Simulation summary

ordered Sn0.4Ge0.6S0.2Te0.8 [Cm] by r2SCAN => electron effective mass 0.24 electron masses
Ga2SSe2 [Cm] by GLLB-SC => electron effective mass 0.21 electron masses
ordered Hf0.75Ti0.25SSe [Cm], freestanding sheet, 1 layer by HSE03 => electron effective mass 0.47 electron masses
Cd3Zn3S2Se4 [Pm] by r2SCAN => electron effective mass 0.13 electron masses
Ca2OCl2 [P-3m1] by HSE06+D3 => electron effective mass 0.83 electron masses
Ba2NiB2O6 [C2/m] by r2SCAN => electron effective mass 2.00 electron masses
CaSc2O4 [Cmcm] by r2SCAN => electron effective mass 0.88 electron masses
GeAs2Te4 [R-3m], freestanding sheet, 2 layers by LDA => electron effective mass 0.05 electron masses
ordered Cd0.25Hg0.75Se0.75Te0.25 [R3m] by TASK => electron effective mass 0.03 electron masses
Ba4TeSe3 [Im-3m] by LDA => electron effective mass 0.23 electron masses
Cs2AuH5 [I4mm] by PBEsol => electron effective mass 0.75 electron masses
ScIn2N3 [Immm] by r2SCAN => electron effective mass 0.15 electron masses
Cu2SiSe3 [Cmc21] by LDA => electron effective mass 0.10 electron masses
Cs2AlH3F2 [Amm2] by r2SCAN => electron effective mass 0.72 electron masses
PbSb2O6-type CaSb2O6 by LDA => electron effective mass 0.37 electron masses
InAlS2 [Ima2] by PBEsol => electron effective mass 0.31 electron masses
FrLiMgTe2 [I-4m2] by HSE06 => electron effective mass 0.20 electron masses
In2Ga4Te5Se [Cm], freestanding sheet, 1 layer by r2SCAN+D3(BJ)+SOC => electron effective mass 0.27 electron masses
ordered Sn0.5Si1.5S3 [R3] by rev-vdW-DF2 => electron effective mass 0.72 electron masses
MgBi2Te4 [R-3m], freestanding sheet, 2 layers by rVV10 => electron effective mass 0.09 electron masses
InS [R-3m] by rVV10 => electron effective mass 0.09 electron masses; vs experiment: InS (orthorhombic, Pnnm): electron mass 0.4 m_e
Cs2Rb2K4Pd3PtTe8 [P1] by rev-vdW-DF2 (remark: doubtful) => electron effective mass 0.45 electron masses
Sc2SiGeO7 [P2_1] by r2SCAN => electron effective mass 2.72 electron masses
Zn3BiI3 [Pm] by PBEsol (remark: doubtful: the gap is so narrow that the bands may be inverted) => electron effective mass 0.06 electron masses
ordered Be3Cd0.5Hg0.5S4 [F-43m] by PBEsol+D3(BJ) => electron effective mass 0.21 electron masses
TaMoReSe6 [Cm] by r2SCAN+rVV10 => electron effective mass 0.93 electron masses
PbO [P63mc], sheet, 2 layers by HSE06 => electron effective mass 0.56 electron masses
GaB3N3P [P3m1] by PBEsol => electron effective mass 0.48 electron masses
ordered Cs0.5Rb0.5Ag3S2 [C2/m] by PBEsol => electron effective mass 0.44 electron masses
Cs2Pt2NiSe4 [Fmmm] by PBEsol+U => electron effective mass 0.60 electron masses
Zn3SnSi2O9 [C2] by r2SCAN => electron effective mass 0.44 electron masses
TlInB2O6 [R-3] by r2SCAN => electron effective mass 0.46 electron masses